Q: What does rev-vdW-DF2//r2SCAN+rVV10 give for the reaction NH3(g) → NH2* + H* (dissociative adsorption) at two neighbouring rebonded atoms at a step's foot (bare Si and bare Si) on Si(001)-(2×1):H surface with SB steps of the rebonded type, bare only at the reaction site (cell cross-section 4.73 nm² parallel to the surface) (remark: not checked against measurements)?
A: The E_ads before reaction (negative = bound) is -1.42 eV and the energy of reaction, from isolated reactants to product is -2.49 eV.